At the ωB97X-D3(BJ) level, the TS of the protolysis Ir(CH3O)2F4(g) + CH3OH(g) → Ir(CH3O)3F3(g) + HF(g) (quartet path) shows a H···F separation in the nascent bond of 0.94 Å and a H–F Mayer bond order (forming bond) of 0.92.

According to ωB97X-D3(BJ), the product complex of the gas-phase protolysis Ir(OH)2F4 + H2O → Ir(OH)3F3 + HF (quartet) has a H–F separation for the bond created by the reaction of 0.95 Å and a MBO(H–F) for the bond formed during the reaction of 0.88.

At the ωB97X-D3(BJ) level, the exit-channel complex of the protolysis InF3(g) + HBr(g) → InBrF2(g) + HF(g) (singlet) shows a H–F separation for the bond created by the reaction of 0.98 Å and a MBO(H–F) for the bond formed during the reaction of 0.79.